{"formula": "TaPd2Al", "sg": "P4/mmm, #123", "case": "+2% biaxial (001) strain at constant perpendicular cell length", "xc": "HSE06", "computed band gap [eV]": 0.0}
{"formula": "HfTi3N4Br4", "sg": "Pm, #6", "xc": "HSE06+D3(BJ)", "computed band gap [eV]": 1.6}
{"formula": "MgPt2Ni", "sg": "Cmmm", "case": "+2.25% shear strain between [010] and [100]", "xc": "HSE06", "computed band gap [eV]": 0.0}
{"formula": "HfTaC2", "sg": "Pmmn, #59", "xc": "r2SCAN", "mean atomic volume [Å³ per atom]": 12}
{"formula": "LaLiZn2Al", "sg": "Imm2", "xc": "LDA", "remark": "doubtful: it includes the strain energy of another functional's geometry", "ΔE_f [eV/atom]": -0.2}
{"formula": "Pb2Hg4Se3S3", "sg": "P1, #1", "case": "ε_biax = +1% in the (001) plane", "xc": "WC", "computed lowest direct bandgap [eV]": 1.518}
{"formula": "CaMg3Se4", "sg": "Cm", "case": "-3.6% uniaxial strain along [010], other dimensions held", "xc": "vdW-DF-cx", "computed band gap [eV]": 2.7}
{"formula": "SnCd2ZnO4", "sg": "Imma", "xc": "MACE-MPA-0 (machine-learned potential)", "mean atomic volume [Å³ per atom]": 14}